{"compound": "RbScIn2Cl6", "space_group": "R3", "system": "Pb(In) center (site 2 of 2), substitution level 1/6", "method": "LDA", "total spin magnetic moment of the cell [Bohr magnetons]": 1, "highest spin magnetic moment among all atomic sites [Bohr magnetons]": 0.308}
{"compound": "Pt5Se3S", "space_group": "P1", "method": "PET-MAD-S 1.6 (machine-learned potential)", "volume per atom [A^3/atom]": 18.4}
{"compound": "(110) CaY8 surface", "space_group": "I4/mmm", "system": "thickness t = 7.5 Å", "method": "PBEsol", "vacuum work function [eV]": 2.91}
{"compound": "Cu5Zn2Al", "space_group": "I4/mmm", "method": "HSE12s", "electronic DOS in a window of about ±0.2 eV centered on the Fermi energy [states/eV per atom]": 0.215}
{"compound": "La2Rh2In", "space_group": "P4/mbm", "method": "r2SCAN", "length of lattice vector a [Å]": 7.699, "lattice parameter c [Å]": 3.949}
{"compound": "Ti3Ta2Ru4Co", "space_group": "P4mm", "system": "neutral Ti(Ta) center (site 1 of 2), supercell of 40 atoms", "method": "HSE06", "electronic DOS in a window of about ±0.4 eV centered on the Fermi energy [states/eV per atom]": 0.594}
{"compound": "Rb2ReBr6", "space_group": "Fm-3m", "method": "r2SCAN", "remark": "not the ground state", "Hill-averaged shear modulus GH [GPa]": 7.63, "Young's modulus (Voigt–Reuss–Hill average) [GPa]": 19.36, "elastic stiffness coefficient c11 [GPa]": 21.25, "elastic stiffness coefficient c12 [GPa]": 10.26, "elastic stiffness coefficient c44 [GPa]": 9.51, "highest spin magnetic moment among all atomic sites [Bohr magnetons]": 2.299}
{"compound": "HfTiIr2Co2Zn2", "space_group": "P-4m2", "system": "Mg(Ti) center, substitution level 1/4", "method": "r2SCAN+SOC", "electronic DOS in a window of about ±0.4 eV centered on the Fermi energy [states/eV per atom]": 0.314}
{"compound": "TiPd5Cu2", "space_group": "I4/mmm", "method": "HSE06", "electronic DOS in a window of about ±0.2 eV centered on the Fermi energy [states/eV per atom]": 0.264}
{"compound": "Ti2MoAl", "space_group": "P4/mmm", "system": "neutral Al(Ti) center, 32 atoms per supercell, pure elements as reference", "method": "r2SCAN+SOC", "formation enthalpy [eV]": 0.44}
{"compound": "NbTeSe", "space_group": "Cm", "method": "LDA", "volume per atom [A^3/atom]": 23.0}
{"compound": "Ti3Pt2PdZn2Al", "space_group": "Amm2", "method": "HISS", "calculated energy band gap [eV]": 0.00}
{"compound": "Ba3Sr4O7", "space_group": "Immm", "system": "Ca substituting for Sr (site 2 of 2), 1 in 8", "method": "r2SCAN", "substitution energy [eV]": 0.00}
{"compound": "YScGe2O7", "space_group": "C2", "system": "neutral Va(O) center (site 2 of 4), 33 atoms per supercell, pure elements as reference", "method": "MACE-MPA-0 (machine-learned potential)", "formation enthalpy [eV]": 4.16}
{"compound": "Fe7GaAl4", "space_group": "P-3m1", "method": "PET-OMat-S (machine-learned potential)", "elastic stiffness coefficient c44 [GPa]": 49.40, "Poisson's ratio νH in the Hill approximation": 0.288, "longitudinal wave velocity of the polycrystalline aggregate [km s⁻¹]": 5.556, "isotropic aggregate VS [km s⁻¹]": 3.029, "Debye temperature ΘD from the average sound velocity [K]": 435.9}
{"compound": "MgLa2IrRh2Ga4", "space_group": "I212121", "method": "PET-OMAD-S (machine-learned potential)", "max. Γ phonon freq. (computed cell) [1/cm]": 276.6, "excess enthalpy over a mechanical mixture of P-4m2 MgLa2Ir3Ga4 and P-4m2 MgLa2Rh3Ga4 [meV per atom]": -3.605}